GW (G0W0@r²SCAN) run on tetragonal PbTiO3 (P4mm), V substituting for Ti, 12.5% V finished: calculated width of the largest electronic gap close to E_F = 2.010 eV, calculated energy gap between occupied and unoccupied states = 2.010 eV
rev-vdW-DF2 run on Ta15W (Pm-3m), Zr substituting for Ta (site 1 of 4), 1 in 30 finished: D(E) averaged from about 0.4 eV below to about 0.4 eV above E_F = 1.272 states/eV per atom
HSEsol run on HfZr17Zn3N3 (P1) finished: D(E) averaged from about 0.4 eV below to about 0.4 eV above E_F = 0.606 states/eV per atom
BEEF-vdW run on Hf4Ta2Al3C3 (C2/c), neutral Al vacancy (site 1 of 2), 24-atom cell finished: D(E) averaged from about 0.4 eV below to about 0.4 eV above E_F = 0.465 states/eV per atom
DFT (r2SCAN) run on TaW3S2Se6 (Pm), neutral antisite Se on the W sublattice (site 2 of 3), 24-atom cell finished: D(E) averaged from about 0.4 eV below to about 0.4 eV above E_F = 0.166 states/eV per atom
rSCAN run on Si6CGe5 (C2) (remark: doubtful: it includes the strain energy of another functional's geometry) finished: formation energy per atom = 0.11 eV/atom
HSE12 run on Sc6IrO12 (R-3) finished: calculated width of the largest electronic gap close to E_F = 2.753 eV, calculated energy gap between occupied and unoccupied states = 2.564 eV, largest single-site spin moment (m_max) = 1.520 Bohr magnetons
DFT-LDA run on δ-Pd2Al3 (P-3m1), Ag substituting for Pd, 8.33% Ag finished: D(E) averaged from about 0.4 eV below to about 0.4 eV above E_F = 0.236 states/eV per atom
DFT (r2SCAN) run on TiMnO4 (Cccm), neutral H interstitial, 36-atom cell finished: total magnetic moment per cell = 19 Bohr magnetons, largest single-site spin moment (m_max) = 2.971 Bohr magnetons
r²SCAN+SOC run on Al6N4PSb (Cm), neutral Al vacancy (site 1 of 6), 24-atom cell finished: D(E) averaged from about 0.4 eV below to about 0.4 eV above E_F = 0.052 states/eV per atom
DFT-LDA run on Dy2Pd2Cd (P4/mbm) finished: magnetization M = 1.88 μB per atom
r²SCAN+D3(BJ) run on Mg2Sn3ZnO6 (Pm) finished: a = 4.891 Å, lattice constant b = 3.445 Å, c-axis length = 10.95 Å
DFT-LDA run on IrPTe (Pca2_1), (010)-oriented surface, 6.1 Å film (remark: doubtful: it includes the strain energy of another functional's geometry) finished: E_surf = 1.04 J m-2
DFT (r2SCAN) run on TiV2Mn (Immm), neutral Ti-on-V antisite, 36-atom cell (remark: doubtful: the result may have an error that comes from the set-up or the analysis) finished: average nearest-neighbor outward relaxation at the defect site = 0.024 Å
HSEsol run on HfFe2Al (Immm) finished: calculated energy band gap = 0.00 eV
hybrid DFT (HSE06) run on InTe (I4/mcm) finished: calculated energy gap between occupied and unoccupied states = 0.000 eV
hybrid DFT (HSE06) run on monoclinic AlNbO4 (C2/m), Cd substituting for Al, 1 in 6 finished: a = 12.36 Å, lattice constant b = 3.779 Å, c-axis length = 6.567 Å, avg. dopant–NN distance (6 neighbors) = 2.189 Å, ΔV_atom/V_atom = 4.348 %
hybrid DFT (HSE06) run on Rh4P4SeS3 (R3) finished: E_onset (α = 10 μm⁻¹) = 2.620 eV, reflectivity R(λ = 589 nm) = 36.96 %, refractive index at a wavelength of 589 nm = 4.101, k at 589 nm = 0.000, refractive index at a wavelength of 193 nm = 2.067, k at 193 nm = 2.128
DFT (r2SCAN) run on Ru5Rh3Pt2 (P3m1) finished: a = 5.437 Å, c-axis length = 21.82 Å
DFT (r2SCAN) run on CaF2 (Fm-3m) finished: harmonic average of the effective mass of holes over crystal directions = 1.984 mₑ
MS1 run on Mo4Cr5 (I4/mmm), (110)-oriented surface, 18.9 Å film (remark: doubtful: it includes the strain energy of another functional's geometry) finished: E_surf = 2.93 J m-2
hybrid DFT (HSE06) run on IrNiCuAl (F-43m), (110)-oriented surface, 8.2 Å film finished: D(E) averaged from about 0.2 eV below to about 0.2 eV above E_F = 0.363 states/eV per atom
MACE-MPA-0 (machine-learned potential) run on Ca4MgZn3 (I4/mmm) finished: bulk modulus B_0 = 27 GPa
r²SCAN+D4 run on BeZnI4 (C2), Se-for-I substitution, 1 in 24 (remark: doubtful: it includes the strain energy of another functional's geometry) finished: energy of substitution = 1.56 eV
DFT (PBEsol) run on K2B2ZrO6 (R-3m), Sr-for-K substitution, 1 in 8 (remark: doubtful) finished: energy of substitution = 0.06 eV
DFT-LDA run on Zn3Al2Se6 (R3), In-for-Zn substitution, 8.33% In (remark: doubtful) finished: total magnetic moment per cell = 0.499 Bohr magnetons, largest single-site spin moment (m_max) = 0.113 Bohr magnetons
PET-OMat-S (machine-learned potential) run on MgIr4Zn2Ga (P4/mmm), neutral antisite Ga on the Zn sublattice (site 2 of 2), 32-atom cell, from the pure elements finished: formation energy E_f = -0.89 eV
DFT-LDA run on SrNi4Cu8 (I4/mmm) (remark: doubtful: it includes the strain energy of another functional's geometry) finished: formation energy per atom = 0.01 eV/atom
DFT (PBEsol) run on Ca4MgTe5 (R-3m), neutral Ca vacancy (site 2 of 2), 30-atom cell finished: calculated width of the largest electronic gap close to E_F = 1.390 eV, calculated energy gap between occupied and unoccupied states = 0.000 eV
HISS run on K8Na3Tl13 (R-3m) finished: D(E) averaged from about 0.4 eV below to about 0.4 eV above E_F = 0.366 states/eV per atom
OFR2 run on UCu2As2 (P-3m1), P-for-As substitution, 1 in 18 finished: D(E) averaged from about 0.4 eV below to about 0.4 eV above E_F = 0.604 states/eV per atom, spin polarization near the Fermi level = 85.06 %, total magnetic moment per cell = 18.01 Bohr magnetons, largest single-site spin moment (m_max) = 2.015 Bohr magnetons
HISS run on ScAl5N6 (P31m), (10-10)-oriented surface, 14.3 Å film finished: calculated E_g^dir = 5.076 eV